Simulation summary

According to r2SCAN molecular dynamics, the recoil ejection of H from the surface of β-Si3N4(0001) with 6.0 Cl and 6.0 NH per nm² (kick along the outward normal to the H atom, which has 1 H-N bond to the surface and lies 1.01 Å below the highest atom, 1.50 nm² cell at 0 K, one trajectory after a recoil of 5.4 eV) has a sphere-integrated magnetic moment on the H after 1.81 fs of 0.00 Bohr magnetons, a sphere-integrated magnetic moment on the H after 4.44 fs of 0.00 Bohr magnetons, a sphere-integrated magnetic moment on the H after 10.61 fs of 0.33 Bohr magnetons, a sphere-integrated magnetic moment on the H after 20.3 fs of 0.37 Bohr magnetons, a sphere-integrated magnetic moment on the H after 28.58 fs of 0.38 Bohr magnetons and a sphere-integrated magnetic moment on the H after 36.31 fs of 0.38 Bohr magnetons.
At the r2SCAN molecular dynamics level, the recoil ejection of H from the surface of ruthenium (0001) (clean starting surface, added hydrogen coverage 5.3 nm⁻²) (PKA: outermost H with 3 H–Ru bonds to the surface, E_PKA = 3.034 eV, direction: outward normal, cell: 0.76 nm², temperature: 0 K, one trajectory) shows a sphere-integrated magnetic moment on the H after 2.3 fs of 0.00 Bohr magnetons, a sphere-integrated magnetic moment on the H after 5.06 fs of 0.00 Bohr magnetons, a sphere-integrated magnetic moment on the H after 9.04 fs of 0.27 Bohr magnetons and a sphere-integrated magnetic moment on the H after 14.02 fs of 0.34 Bohr magnetons.
At the r2SCAN molecular dynamics level, the recoil ejection of H from the surface of rearranged form of amorphous SiO2 with OH (7.065 eV H recoil perpendicular to and away from the surface, outermost site, 1 H–O surface bond, cell area 1.45 nm², 0 K, one run) (remark: a learned potential made the glass) shows a sphere-integrated magnetic moment on the H after 1.51 fs of 0.00 Bohr magnetons, a sphere-integrated magnetic moment on the H after 3.28 fs of 0.00 Bohr magnetons, a sphere-integrated magnetic moment on the H after 6.06 fs of 0.25 Bohr magnetons, a sphere-integrated magnetic moment on the H after 11.09 fs of 0.35 Bohr magnetons and a sphere-integrated magnetic moment on the H after 18.79 fs of 0.38 Bohr magnetons.
At the r2SCAN molecular dynamics level, the recoil ejection of H from the surface of copper (111) (clean starting surface, added hydrogen coverage 18.2 nm⁻²) (PKA: outermost H with 3 H–Cu bonds to the surface, E_PKA = 2.491 eV, direction: outward normal, cell: 0.66 nm², temperature: 0 K, one trajectory) shows a sphere-integrated magnetic moment on the H after 2.55 fs of 0.00 Bohr magnetons, a sphere-integrated magnetic moment on the H after 5.75 fs of 0.00 Bohr magnetons, a sphere-integrated magnetic moment on the H after 10.77 fs of 0.32 Bohr magnetons and a sphere-integrated magnetic moment on the H after 16.95 fs of 0.36 Bohr magnetons.